PBEsol run on NaGeTaO5 in C2/c, Va_Ta^0, supercell of 32 atoms finished: net spin moment of the cell = 5 μB, largest spin moment on one atom = 0.949 μB
PBEsol run on MnFeNi in P3m1, (11-20) facet, film thickness 6.1 Å (remark: doubtful) finished: density of states within about 0.2 eV of the Fermi level = 1.631 states/eV per atom